First-principles data

SiGeC4N8 in #215 | r²SCAN (remark: doubtful) | hole effective mass (harmonic mean over directions): 1.056 m_e